DFT results

We ran GGA-PBEsol on MgZnAl4O8 in Amm2 and found that its calculated band gap is 4.0 eV.

We ran GAM on a (110) slab of Ir-Rh compound Ir5Rh in Amm2 (6.9 Å thick film) and found that its calculated band gap is 0.0 eV.

When the (100) surface of HfPt7 in I4/mmm (5.9 Å film) is calculated with HSE, the calculated band gap is 0.0 eV.

We ran GGA-PBEsol on a (0001) slab of Mg-Ru-In compound Mg2RuIn in P6_3/mmc (12.5 Å thick film) and found that its calculated band gap is 0.0 eV.

When GaIn2Al5Sb4As4 in P1 is calculated with HSE, the calculated band gap is 0.7 eV.

When a (001) slab of Cr-Al compound CrAl12 in Im-3 (3.7 Å thick film) is calculated with DFT-LDA, the calculated band gap is 0.0 eV.

We ran HSE on Mo2V4SrBaO16 in C2/m and found that its calculated band gap is 0.5 eV.

We ran HSE12s on a (010) slab of Sc6Te3SeS2 in C2/m (11.6 Å thick film) and found that its calculated band gap is 0.0 eV.